## CrO₅P [P4/n, #85]
r²SCAN+U results
bulk elastic modulus: 39 GPa

## Co7Pd2S8 [R3m]
DFT-r2SCAN results
bulk elastic modulus: 83 GPa